Within r2SCAN+rVV10, a C atom (bonded to H, O and C) of intact adsorbed MeCHO on surface-hydroxylated anatase TiO2(001) (4.7 OH_t/nm²) (adsorption density 0.78 nm⁻²) (remark: the real surface's full reconstruction is left out; at best metastable, as a reacted form is lower) is found to have a d_C-H of 1.10 angstrom, a d_C-O of 1.22 angstrom, an interatomic distance between bonded C atoms of 1.48 angstrom and a vertical distance above the highest heavy atom of the adsorbate-free surface of 1.1 angstrom.

Mg on Si's site next to interstitial O in 4H-SiC [P63mc] (in its lowest form at each charge) was studied in DFT-HSE06 (remark: not checked against measurements), where its (-1/-2) charge transition level above the VBM at -1.5% hydrostatic volume change equals 2.405 eV, its (-1/-2) charge transition level above the VBM at +1.5% hydrostatic volume change equals 2.377 eV, its ε(-1/-2) − E_VBM at -2% biaxial (001) strain equals 2.666 eV, its ε(-1/-2) − E_VBM at +2% biaxial (001) strain equals 2.007 eV, its CTL (-1/-2) from the valence band edge at -1% strain, [100] uniaxial loading, most favourable orientation equals 2.364 eV and its CTL (-1/-2) from the valence band edge at +1% strain, [100] uniaxial loading, most favourable orientation equals 2.222 eV.

Within LAK on r2SCAN geometries, an O atom (bonded to 1 In and 2 Zn; to 1 In, 1 Ga and 2 Zn without the defect; 3.18 Å from the defect) at interstitial H (charge -1; as H on metal; nearest metals Zn at 1.6 Å, Zn at 1.8 Å, Zn at 2.6 Å, Ga at 2.9 Å and Ga at 3.4 Å) in a-InGaZnO (In:Ga:Zn = 1:3:6) (remark: such values missed their lab check; a learned potential made the glass; usually not the lowest form at this charge; includes a lasting rearrangement of the glass) is found to have a ¹⁷O C_Q of -2.64 MHz.

Within PBEsol on rescaled r2SCAN geometries, an isolated 2.84 nm thick (10-10) slab of Al3Ni2 [P-3m1, No. 164] (25 atomic planes, top and bottom surfaces terminated by aluminum) (remark: this method missed its lab check on elements' work functions) is found to have an electron work function of 4.00 eV.

Vacancy-mediated migration of Pd in Al3Nb [I4/mmm, No. 139] (occupying the Al lattice site, associated with a missing Al atom) was studied in optB86b-vdW on r2SCAN geometries (remark: the same calculation in r2SCAN missed its lab check), where its activation energy for diffusion with a frozen-in vacancy concentration equals 2.10 eV.

Within DFT-HSE06, polar orthorhombic HfO2 (space group Pca2_1) with 6.25% of the cations replaced by La and 3.12% of the anions replaced by H (σ = 0, Hf30La2O62H2 SQS (one configuration), monodomain, direction 1 = longest axis, direction 3 = +P defined from the fluorite structure) (remark: not checked against measurements) is found to have a second-order elastic constant C11 of 342 GPa, a second-order elastic constant C22 of 392 GPa, a second-order elastic constant C33 of 385 GPa, a second-order elastic constant C23 of 129 GPa, a second-order elastic constant C13 of 98 GPa and a second-order elastic constant C12 of 134 GPa.

Within r2SCAN ΔSCF on r2SCAN+rVV10 geometries, a Si atom (in Cl4Si2; bonded to Cl and Si, and to N of the surface) of the adsorbed product of the step N-Si(SiCl3)Cl2* + H → N-Si(SiCl3)Cl* + HCl (earlier: Si2Cl6 binds at N-H and loses Cl as HCl; SiCl3 = trichlorosilyl) on β-Si3N4(0001) (6.0 NH2/nm², 6.0 NH/nm²) (adsorption density 0.67 nm⁻²) (remark: not checked against measurements; the product may have lower forms) is found to have an initial-state contribution to the Si 2p3/2 core-level shift relative to Si bonded to 3 Cl and Si in gas-phase Si2Cl6 of -2.43 eV.

HF* → F* + H* on F-precovered Rh(111) (11.9 F atoms/nm²) (periodic surface cell of 1.01 square nanometres) was studied in harmonic transition-state theory on r2SCAN+rVV10//rev-vdW-DF2 (remark: the same calculation in rev-vdW-DF2 missed its lab check on clean surfaces' barriers; an adsorbed state may be short-lived; the barrier may be too high, as the path starts above the reactants' lowest state; a lower path, on which other bonds change too, may exist; only an estimate, as no saddle converged; the slab's lower magnetic state isn't used), where its log10 kf(200 °C) in s⁻¹ equals -11.8, its log10 kf(300 °C) in s⁻¹ equals -7.4 and its log10 kf(400 °C) in s⁻¹ equals -4.3.

The Sr–vacancy complex (Sr_Hf–Vac_O) in monoclinic HfO2 (O site in a shell of 3 Hf, mean radius 2.08 Å, charge states -1 and -2 with net moments of 1 μB and 0 μB respectively) was studied in HISS (remark: such values missed their lab check), where its vertical electron photoionization energy of the defect in charge state -2 equals 2.03 eV.

Within RPBE on r2SCAN+rVV10 geometries, one Pt atom on free-standing pristine monolayer 1H-WSe2, at 6% biaxial tension (remark: not checked against measurements) is found to have an energy barrier for passing through the monolayer from its lowest-energy site of 1.00 eV.

Au on Si's site next to S on Si's site in diamond cubic Si [Fd-3m] (charge 0, spin 1/2, about Cs symmetry) was studied in PBEsol on HSE06 geometries, where its integrated spin density summed over all Au sites equals 0.16 electrons, its integrated spin density summed over all S sites equals 0.01 electrons and its integrated spin density summed over all Si sites equals 0.82 electrons.

Au on La's site in rhombohedral LaAlO3 [R-3c] was studied in DD-RSH-CAM, where its d_min(Au–O), q = -2 equals 2.56 angstrom, its off-center distance of the Au dopant, charge state -2 equals 0.02 angstrom, its d_min(Au–O), q = -3 equals 2.74 angstrom, its off-center distance of the Au dopant, charge state -3 equals 0.01 angstrom, its d_min(Au–O), q = -4 equals 2.82 angstrom and its off-center distance of the Au dopant, charge state -4 equals 0.02 angstrom.

Within DFT-HSE06, a Ga vacancy near the HfO2/GaN(0001) interface (GaN side of interface 1, the Ga-face (0001) of GaN facing HfO2, 6.1 Å in, 4 N neighbours) (remark: one site in one model; the defect moves or rebonds away from this site) is found to have an integrated spin density in charge state +3 of 0.00 Bohr magnetons and a d_min(N–N) across the vacancy, q = +3 of 1.53 angstrom.

A Ga atom (bonded to 4 O; 3.80 Å from the defect) at interstitial H (charge +1; as a hydroxyl; nearest metals In at 2.5 Å, In at 2.6 Å, Ga at 2.9 Å, In at 3.2 Å and In at 3.5 Å) in low-density amorphous structure of InGaZnO4 at 5.53 grams per cubic centimetre was studied in DFT-r2SCAN (remark: such values missed their lab check; a learned potential made the glass; the sign means little, as η is near 1), where its ⁷¹Ga quadrupolar coupling constant C_Q equals 9.0 MHz and its asymmetry parameter η of the electric field gradient tensor equals 1.

Within HSE06 on r2SCAN+rVV10 geometries, a 6-layer WS2 stack with AbA CaC AbA BcB CaC AbA stacking (stacking sequence read from the bottom up, capital letters denote anions) (remark: not checked against measurements) is found to have a projected weight of the lowest-energy conduction band state on layer 5 from the bottom of 0.00 % and a projected weight of the lowest-energy conduction band state on layer 6 from the bottom of 0.00 %.

Within HSE06 on r2SCAN geometries, an O atom (bonded to 3 In and 1 Ga; 3.26 Å from the defect) at an O vacancy (charge 0; the missing O was bonded to 4 In; nearest metals In at 1.8 Å, In at 2.0 Å, In at 2.4 Å, In at 2.7 Å and In at 3.9 Å) in a-InGaZnO (In:Ga:Zn = 10:1:1) (remark: such values missed their lab check; a learned potential made the glass) is found to have a ¹⁷O C_Q of -2.43 MHz.

The band of the O-H stretch of OH bonded to Ir and Si (one mode per cell) at the reacting site after the step O-H* + Ir(EtCp)(cod) → O-Ir(cod)* + EtCpH (cod = 1,5-cyclooctadiene) on α-cristobalite SiO2(101) with a single-silanol density of 4.9 nm⁻² (slab model with a cell area of 1.6 nm²) was studied in r2SCAN+rVV10 (remark: not checked against measurements; the product may have lower forms), where its out-of-plane IR intensity per cell equals 17 km/mol.

OH on CH2CHCH2/Mo(321) at a precoverage of 2.7 CH2CHCH2/nm² (periodic surface cell of 1.11 square nanometres) was studied in RPBE//rev-vdW-DF2 (remark: the same calculation in rev-vdW-DF2 missed its lab check on clean surfaces), where its energy of formation from H2O(g) and H2(g) equals -0.85 eV and its change in adsorption energy relative to the clean surface (positive = weaker binding) equals 0.60 eV.

Within DFT-HSE06, the C–F complex (C_O–F_O) in ordered Hf0.5Zr0.5O2 [Pc, No. 7] (polar orthorhombic phase, Hf and Zr in alternate (001) planes, charge -2, spin 1/2, on the O site with 1 Hf and 2 Zr at a mean 2.11 Å and the O site with 2 Hf and 2 Zr at a mean 2.19 Å, about C1 symmetry, nucleus: Hf with 7 O at 2.03 to 2.26 Å, 3.38 Å from the atom with the most spin) (remark: hardly checked against measurements for such a metal; the isotropic part lacks core polarization) is found to have a Hf-177 isotropic HFCC of 29.7 MHz and a ¹⁷⁷Hf dipolar HFC A_dip (A∥ = A_iso + 2A_dip) of -0.85 MHz.

Within PBEsol on HSE06 geometries, Hf on Al's site next to a vacancy of Al in alpha-Al2O3 [R-3c] (charge -1, spin 1/2, about C1 symmetry, nucleus: Al with 6 O at 1.83 to 1.96 Å, 1.87 Å from the atom with the most spin) is found to have a ²⁷Al CQ of -2.03 MHz and an integrated spin magnetization in the atom's Voronoi volume of -0.004 electrons.

Within HSE06 on r2SCAN geometries, an O atom (bonded to 3 In and 1 Zn; 3.52 Å from the defect) at an O vacancy (charge 0; the missing O was bonded to 3 In; nearest metals In at 1.6 Å, In at 2.0 Å, In at 2.1 Å, Zn at 3.6 Å and Zn at 3.6 Å) in non-crystalline In-Zn oxide of metal composition In:Zn = 2:1 (remark: such values missed their lab check; a learned potential made the glass) is found to have a ¹⁷O C_Q of 3.21 MHz.

the HF2⁻-induced splitting of the Si–N bond of the water-solvated silicon nitride cluster SiF3-NHSiH3 (with 4 extra explicit water molecules and 1 M etchant, via an associative route) was studied in ωB97M-V/SMD//B3LYP-D4 (remark: this method missed its lab check; the change with temperature is unreliable; ωB97M-V's Si-N barriers are far below those from measured etch rates), where its maximum Gibbs energy rise from the reactants or any minimum to a later transition state at 80 °C equals 33.5 kJ mol⁻¹ and its log10 of the Eyring rate constant per bond (s⁻¹) at 80 °C and 1 M etchant equals 7.9.

the reaction Al(CH3CH(CH2)CH3)2(MeCp)* → Al(CH3CH(CH2)CH3)(MeCp)* + CH3CH(CH2)CH3* on Al-terminated D023-ZrAl3(110) was studied in RPBE//rev-vdW-DF2 (remark: this method puts whole depositions too far uphill), where its surface reaction energy ΔE, each adsorbate in its own cell equals -0.86 eV.

Al(CH3)2 adsorbate on Al/Ni-terminated NiAl(110) with a preadsorbed Me-amd density of 3.0 nm⁻² (1.64 nm² cell, Me-amd: N,N'-dimethylacetamidinate) was studied in r2SCAN+rVV10//rev-vdW-DF2 (remark: the same calculation in rev-vdW-DF2 missed its lab check on clean surfaces), where its formation energy, ΔE_form, using solid Al, CH4 gas and H2 gas as references equals 0.49 eV.